Simulation summary

The (111) surface of NbTi2Zn (space group Fm-3m, No. 225) was studied in r2SCAN+rVV10, where its E_surf equals 2.25 J m⁻².
Hf2Sb3Zn (space group P-4m2, No. 115) was studied in phonons alone in r2SCAN, at 300 K, where its electron mean free path λ at 300 K (r2SCAN) equals 4.9 nm.
C3Ta2Zr (space group P-3m1, No. 164) was studied in r2SCAN, where its bulk elastic modulus equals 301 GPa.
CdCu2O4 (space group I4_1/a, No. 88) was studied in phonons at Γ and the response to a field (r2SCAN+U), where its DC dielectric constant specified in the AMSET settings equals 13.4 and its effective PO phonon energy ħω_PO equals 33 meV.
Within r2SCAN+rVV10, the (01-11) surface of In2S9Sb4 (space group P-3c1, No. 165) is found to have an E_surf of 0.31 J m⁻².
Within r2SCAN+rVV10, the (103) surface of AgCuCdSiTe4 (space group I-4) is found to have an E_surf of 0.47 J m⁻².
Within r2SCAN, Cd3BeS4 (space group I-42m) is found to have a heat of formation of -0.88 eV/atom.
Within r2SCAN+rVV10, ordered ZnTe0.5Se0.5 (space group R3m, No. 160) is found to have a crystal density of 5.55 g/cm³, a formation energy with respect to competing phases of 31 meV atom⁻¹ and a cohesive energy of the solid of 2.79 eV/atom.